First-principles data

compound & symmetry & method & remark & result \\
\hline
RhBi3Te & P21/m & r2SCAN+rVV10 & - & first-neighbor distance r(Rh–Bi) 2.74 Å; first-neighbor distance r(Bi–Te) 3.06 Å \\
LiCu2BP2O8(OH)2 & P212121 & r2SCAN meta-GGA & - & first-neighbor distance r(H–O) 0.98 Å; first-neighbor distance r(B–O) 1.46 Å; first-neighbor distance r(P–O) 1.53 Å; first-neighbor distance r(Cu–O) 1.91 Å; first-neighbor distance r(Li–O) 1.91 Å \\
Rb2BaNpO5 & Immm & r2SCAN meta-GGA & - & first-neighbor distance r(Np–O) 2.02 Å; first-neighbor distance r(Rb–O) 2.83 Å; first-neighbor distance r(Ba–O) 3.00 Å \\
C12H14Cl2N2O2 & C2/c & r2SCAN+rVV10 & - & first-neighbor distance r(H–N) 1.02 Å; first-neighbor distance r(C–H) 1.08 Å; first-neighbor distance r(C–O) 1.23 Å; C–C nearest-neighbor distance 1.39 Å; first-neighbor distance r(C–Cl) 1.79 Å \\
Ra4CaCu2O6(CO3) & Amm2 & r2SCAN+U & Its Cu is formally divalent, but has no moment here. Opposed spins weren't tried, and may lie lower and have a far wider gap, so this state and its values may be false & first-neighbor distance r(C–O) 1.29 Å; first-neighbor distance r(Cu–O) 1.82 Å; first-neighbor distance r(Ca–O) 2.25 Å; first-neighbor distance r(Ra–O) 2.83 Å \\
CaSe & P63/mmc & r2SCAN+rVV10 & - & first-neighbor distance r(Ca–Se) 2.97 Å \\
SrAsF5 & Pbcm & r2SCAN meta-GGA & - & first-neighbor distance r(As–F) 1.80 Å; first-neighbor distance r(Sr–F) 2.49 Å \\
WMoTe2Se2 & P-6m2 & r2SCAN+rVV10 & - & first-neighbor distance r(W–Se) 2.56 Å; first-neighbor distance r(Mo–Te) 2.70 Å \\
SrRhPtSi2 & I-4m2 & r2SCAN meta-GGA & - & first-neighbor distance r(Pt–Si) 2.44 Å; first-neighbor distance r(Rh–Si) 2.44 Å; first-neighbor distance r(Sr–Si) 3.22 Å \\
Y6VBi2 & P-62m & r2SCAN+rVV10 & - & first-neighbor distance r(Y–V) 2.97 Å; first-neighbor distance r(Y–Bi) 3.23 Å \\
Rb2SmHoSe4 & P2/m & r2SCAN+rVV10 & - & first-neighbor distance r(Ho–Se) 2.87 Å; first-neighbor distance r(Sm–Se) 2.92 Å; first-neighbor distance r(Rb–Se) 3.39 Å \\
Co2HfTe3 & P21/m & r2SCAN+rVV10 & - & first-neighbor distance r(Co–Te) 2.55 Å; first-neighbor distance r(Co–Hf) 2.68 Å \\
C16H12Mn3N2O16 & P-1 & r2SCAN+rVV10 & - & first-neighbor distance r(H–O) 0.98 Å; first-neighbor distance r(H–C) 1.08 Å; first-neighbor distance r(C–O) 1.25 Å; first-neighbor distance r(N–C) 1.33 Å; C–C nearest-neighbor distance 1.39 Å; first-neighbor distance r(Mn–O) 2.10 Å \\
Ta2VMn3 & P4/mmm & r2SCAN meta-GGA & - & first-neighbor distance r(V–Mn) 2.53 Å; first-neighbor distance r(Ta–Mn) 2.61 Å \\
Zr6CuAs2 & P-62m & r2SCAN meta-GGA & - & first-neighbor distance r(Zr–Cu) 2.63 Å; first-neighbor distance r(Zr–As) 2.84 Å \\
Fr3Rb2Br5 & C2/m & r2SCAN+rVV10 & - & first-neighbor distance r(Rb–Br) 3.45 Å; first-neighbor distance r(Fr–Br) 3.62 Å \\
Sr3Fe2MoO9 & C2/m & r2SCAN+U & - & first-neighbor distance r(Fe–O) 1.90 Å; first-neighbor distance r(Mo–O) 1.90 Å; first-neighbor distance r(Sr–O) 2.55 Å \\
C15H10N4 & P-1 & r2SCAN+rVV10 & - & first-neighbor distance r(C–H) 1.08 Å; first-neighbor distance r(C–N) 1.16 Å; C–C nearest-neighbor distance 1.22 Å \\
B4C & P1 & r2SCAN meta-GGA & - & first-neighbor distance r(B–C) 1.53 Å; B–B nearest-neighbor distance 1.68 Å \\
InSnBi & F-43m & r2SCAN+rVV10 & - & first-neighbor distance r(In–Sn) 3.18 Å; first-neighbor distance r(Sn–Bi) 3.18 Å \\
AcAg3Sc4O12 & Im-3 & r2SCAN meta-GGA & - & first-neighbor distance r(Ag–O) 2.03 Å; first-neighbor distance r(Sc–O) 2.11 Å; first-neighbor distance r(Ac–O) 2.74 Å \\
C7H14F3O3STe2 & P-1 & r2SCAN+rVV10 & - & first-neighbor distance r(C–H) 1.09 Å; first-neighbor distance r(C–F) 1.34 Å; first-neighbor distance r(O–S) 1.45 Å; first-neighbor distance r(C–Te) 2.16 Å \\
Y2MgCoC & P4/mmm & r2SCAN meta-GGA & - & first-neighbor distance r(Co–C) 1.84 Å; first-neighbor distance r(Y–C) 2.54 Å; first-neighbor distance r(Y–Mg) 3.14 Å \\
La2ScHfPt2 & Ibam & r2SCAN meta-GGA & - & first-neighbor distance r(Hf–Pt) 2.68 Å; first-neighbor distance r(Sc–Pt) 2.75 Å; first-neighbor distance r(La–Pt) 2.90 Å \\
C12H15NO5S & P21 & r2SCAN+rVV10 & - & first-neighbor distance r(H–N) 1.01 Å; first-neighbor distance r(C–H) 1.08 Å; first-neighbor distance r(C–O) 1.22 Å; C–C nearest-neighbor distance 1.39 Å; first-neighbor distance r(O–S) 1.43 Å \\
ScHf2Rh3 & P4/mmm & r2SCAN meta-GGA & - & first-neighbor distance r(Hf–Rh) 2.77 Å; first-neighbor distance r(Sc–Rh) 2.84 Å \\
C11H15N5OS2 & P-1 & r2SCAN+rVV10 & - & first-neighbor distance r(C–H) 1.08 Å; first-neighbor distance r(C–O) 1.21 Å; first-neighbor distance r(C–N) 1.30 Å; C–C nearest-neighbor distance 1.49 Å; first-neighbor distance r(C–S) 1.73 Å \\
Sr5Pd2Ag2 & Cmce & r2SCAN meta-GGA & - & Pd–Pd nearest-neighbor distance 2.81 Å; first-neighbor distance r(Sr–Pd) 3.23 Å; first-neighbor distance r(Sr–Ag) 3.29 Å \\
ZrBe5 & P6/mmm & r2SCAN meta-GGA & - & Be–Be nearest-neighbor distance 2.17 Å; first-neighbor distance r(Zr–Be) 2.64 Å \\
MgAg4Ga2 & Fddd & r2SCAN meta-GGA & - & first-neighbor distance r(Ag–Ga) 2.67 Å; first-neighbor distance r(Mg–Ga) 2.98 Å \\
YInSeS & P-6m2 & r2SCAN+rVV10 & - & first-neighbor distance r(Y–S) 2.75 Å; first-neighbor distance r(Y–Se) 2.85 Å; first-neighbor distance r(In–S) 3.20 Å; first-neighbor distance r(In–Se) 3.24 Å \\
Na2Pa2Te5 & Cmce & r2SCAN+rVV10 & - & first-neighbor distance r(Pa–Te) 3.12 Å; first-neighbor distance r(Na–Te) 3.15 Å \\